DFT results

Calculations on NpGe3 [P4/mmm] with DFT-r2SCAN yield a volume of 19.2 Å³/atom.
Calculations on Ti₂ZrGe [Cmcm] with DFT-r2SCAN yield a volume of 18.1 Å³/atom.